First-principles data

With PET-OMat-S (machine-learned potential), we obtain for NiRh4Al5 (P4/m) a bulk modulus of 180 GPa.
With PBE+D3(BJ), we obtain for Hg6S5Se (P-4m2) a bulk modulus of 55 GPa.
Calculations on Hf2NbC2N (P3m1) with PET-MAD-S 1.6 (machine-learned potential) yield a bulk modulus of 240 GPa.
With PET-OMat-S (machine-learned potential), we obtain for In2ScAl2N5 (R3m) a bulk modulus of 144 GPa.
Calculations on SiP (C2/m) with rVV10 yield a bulk modulus of 37 GPa.
With DFT (PBEsol), we obtain for RbYOTe (Pmm2) a bulk modulus of 29 GPa.
With DFT (PBEsol), we obtain for B2NP (P-4m2) a bulk modulus of 227 GPa.
With MACE-MPA-0 (machine-learned potential), we obtain for Co3NiCu4 (C2) a bulk modulus of 162 GPa.
With PET-OMat-S (machine-learned potential), we obtain for TiWNS (P-6m2) a bulk modulus of 161 GPa.
With PET-MAD-S 1.6 (machine-learned potential), we obtain for W2MoO9 (Cmmm) a bulk modulus of 167 GPa.
With PET-OMat-S (machine-learned potential), we obtain for NaSi5 (P-421m) a bulk modulus of 69 GPa.
With MACE-MPA-0 (machine-learned potential), we obtain for Pb6S5Se (P-3m1) a bulk modulus of 49 GPa.
With DFT-LDA, we obtain for CdTe a bulk modulus of 49 GPa. In experiments on CdTe (F-43m), the bulk modulus is 42.1 GPa.
Calculations on TiTaMoAl9 (Fmm2) with MACE-MPA-0 (machine-learned potential) yield a bulk modulus of 148 GPa.
With DFT (PBE), we obtain for MgAgAs-type ScAuSn a bulk modulus of 90 GPa.
Calculations on InAlN2 (P3m1) with PBEsol+D3(BJ) yield a bulk modulus of 163 GPa.
Calculations on Pd (Fm-3m) with DFT (PBE) yield a bulk modulus of 169 GPa. When it is measured, the bulk modulus is 181 GPa (fcc).
Calculations on In3NPAs (Imm2) with PET-MAD-S 1.6 (machine-learned potential) yield a bulk modulus of 79 GPa.
With Stillinger-Weber (force field), we obtain for Hg3ZnSeTe3 (R3m) a bulk modulus of 48 GPa.
With SevenNet-0 (machine-learned potential), we obtain for YPb3 (Pm-3m) a bulk modulus of 50 GPa.
Calculations on ordered PbSe0.5Te0.5 (R-3m) (in the Sn2SeTe lattice) with SevenNet-0 (machine-learned potential) yield a bulk modulus of 56 GPa.
With MACE-MPA-0 (machine-learned potential), we obtain for Au3AgSn4 (Pmma) a bulk modulus of 66 GPa.
With SevenNet-0 (machine-learned potential), we obtain for ordered Sn0.5Ge2.5Pb2 (I-4m2) a bulk modulus of 42 GPa.
Calculations on Ge4C (I-4m2) with PET-MAD-S 1.6 (machine-learned potential) yield a bulk modulus of 98 GPa.